DFT results

orthorhombic ordered Mo0.5W0.5Te2 (Pmn2_1) by rev-vdW-DF2 (remark: doubtful: it includes the strain energy of another functional's geometry) → formation enthalpy -0.08 eV atom⁻¹
orthorhombic Co2CuAgAl4 (C222) by WC → formation enthalpy -0.32 eV atom⁻¹
trigonal PtCu2Al2 (P3m1) by HSE06 (remark: doubtful: it includes the strain energy of another functional's geometry) → formation enthalpy -0.52 eV atom⁻¹
monoclinic Mn2CrCo6Ge3 (C2/m) by N12 (remark: doubtful: it includes the strain energy of another functional's geometry) → formation enthalpy -0.28 eV atom⁻¹
monoclinic Pt4NiCu5 (C2/m) by HSE06 (remark: doubtful: it includes the strain energy of another functional's geometry) → formation enthalpy -0.20 eV atom⁻¹
Ba3TaN3 (Cmcm) by GGA-PBEsol → formation enthalpy -0.90 eV atom⁻¹
orthorhombic ordered LaSe0.5S0.5Te2 (Amm2), 2D sheet, 1 ML by optB88-vdW (remark: doubtful: it includes the strain energy of another functional's geometry) → formation enthalpy -1.27 eV atom⁻¹
orthorhombic MnCoFe6Ni16 (Cmmm) by PET-OMat-S (machine-learned potential) → formation enthalpy -0.06 eV atom⁻¹
tetragonal Fr2MoOCl5 (I4mm) by GGA-PBEsol → formation enthalpy -1.64 eV atom⁻¹
orthorhombic Ba3Pb5 (Cmcm) by r²SCAN+SOC (remark: doubtful: it includes the strain energy of another functional's geometry) → formation enthalpy -0.72 eV atom⁻¹
CaRuIrSi2 (I-4m2) by rev-vdW-DF2 (remark: doubtful: it includes the strain energy of another functional's geometry) → formation enthalpy -0.79 eV atom⁻¹
tetragonal ZrNbSb (I4/mmm) by mBEEF (remark: doubtful: it includes the strain energy of another functional's geometry) → formation enthalpy -0.63 eV atom⁻¹
orthorhombic ordered Sr0.5Ca1.5Ge (Pmc2_1) by PET-OMat-S (machine-learned potential) → formation enthalpy -0.61 eV atom⁻¹
monoclinic RbSc5Te2Se6 (Cm) by LDA (remark: doubtful: it includes the strain energy of another functional's geometry) → formation enthalpy -1.65 eV atom⁻¹
CoNi5Zn6 (Cmmm) by GGA-PBEsol (remark: doubtful: it relaxed to a cell whose proportions differ from the given one's by over 8%) → formation enthalpy -0.23 eV atom⁻¹
CoNiGeSi (Pmm2) by GGA-PBEsol → formation enthalpy -0.36 eV atom⁻¹
Cu8GaAl2 (P-1) by HSE06 (remark: doubtful: it includes the strain energy of another functional's geometry) → formation enthalpy -0.15 eV atom⁻¹
monoclinic ordered Mg0.75Zn0.125Hg0.125Se0.75Te0.25 (Cm) by SCAN+rVV10 → formation enthalpy -1.10 eV atom⁻¹
CeCu2Si2 (I4/mmm) by GGA-PBEsol → formation enthalpy -0.60 eV atom⁻¹
orthorhombic BaMgAuSiGe (C222_1) by OFR2 (remark: doubtful: it includes the strain energy of another functional's geometry) → formation enthalpy -0.53 eV atom⁻¹
tetragonal YCo2P2 (P4/nmm) by GGA-PBEsol → formation enthalpy -1.13 eV atom⁻¹
orthorhombic Ga2In3BAsSb5 (Pmm2) by r²SCAN → formation enthalpy -0.06 eV atom⁻¹
HfMn5O6 (P-6) by r²SCAN+rVV10 (remark: not the ground state) → formation enthalpy -1.99 eV atom⁻¹
tetragonal RuPt2Ni2Al5 (P4mm) by r²SCAN+rVV10 → formation enthalpy -0.83 eV atom⁻¹